DFT results

PBEsol predicts that Mn3NiC (P4/mmm) (on the lattice of Mn3NiN) (remark: doubtful) has a net magnetic moment of 0.18 μB/atom.